First-principles data

| compound | symmetry | system | theory | result |
|---|---|---|---|---|
| CaY2O2 | I4/mmm | - | r2SCAN+rVV10 | reflectance difference between polarizations at 633 nm 10 points; mean interband contribution to Im ε between 800 and 2500 nm 6.1; average C_abs/V of a small sphere in water (λ = 700–1350 nm) 22.6 μm² per μm³; average C_abs/V of a small sphere in water (λ = 400–700 nm) 39.2 μm² per μm³ |
| La3P2Te | P-3m1 | - | r2SCAN | reflectance difference between polarizations at 633 nm 1 points; mean interband contribution to Im ε between 800 and 2500 nm 7.7; average C_abs/V of a small sphere in water (λ = 700–1350 nm) 11.9 μm² per μm³; average C_abs/V of a small sphere in water (λ = 400–700 nm) 7.3 μm² per μm³ |
| Sc3TiN4 | Cmmm | wavelength: 633, thickness: 10 | PBEsol | reflectance difference between polarizations at 633 nm 4 points; average C_abs/V of a small sphere in water (λ = 400–700 nm) 8.8 μm² per μm³; average C_abs/V of a small sphere in water (λ = 700–1350 nm) 19.7 μm² per μm³; mean interband contribution to Im ε between 800 and 2500 nm 1.1 |
| MgHf2N3 | Pnma | - | r2SCAN | reflectance difference between polarizations at 633 nm 57 points |
| NbMoS4 | Pm | - | r2SCAN | reflectance difference between polarizations at 633 nm 13 points |
| ScNb2O6 | P2_1/c | - | r2SCAN | reflectance difference between polarizations at 633 nm 8 points; mean interband contribution to Im ε between 800 and 2500 nm 5.5; average C_abs/V of a small sphere in water (λ = 700–1350 nm) 19.2 μm² per μm³; average C_abs/V of a small sphere in water (λ = 400–700 nm) 1.4 μm² per μm³ |